DFT results

H at the Σ17 (530)[001] symmetrical tilt grain boundary in body-centred cubic Mo, areal solute density 1/0.87 nm⁻² by RPBE (remark: the same calculation in r2SCAN missed its lab check) -> min E<sub>seg</sub> vs. interstitial solute in bulk Mo (E<sub>seg</sub> < 0: segregation favored) -0.78 eV